TiRu$_{6}$Al$_{5}$ in Cmmm, no. 65, (010)-oriented surface, 6.3 Å thick | HISS (remark: doubtful: it includes the strain energy of another functional's geometry) | surface energy 2.48 J/m2
Au$_{3}$Ag$_{2}$ in I4/mmm, no. 139, (110)-oriented surface, 6.1 Å thick | r²SCAN | electron work function 4.77 eV
CdHg4Zn2Te7 in Imm2, Sb substituting for Te (site 3 of 7), 1 in 14 | r2SCAN+D3(BJ)-ATM | theoretical gap between the highest occupied and lowest unoccupied levels 0.000 eV
La$_{2}$O$_{3}$ in R$\bar{3}$c, no. 167 | HSE | theoretical max. energy gap near E$_{F}$ 5.211 eV | theoretical gap between the highest occupied and lowest unoccupied levels 5.211 eV [experiment: La2O3 (P-3m1): band gap = 5.4 eV]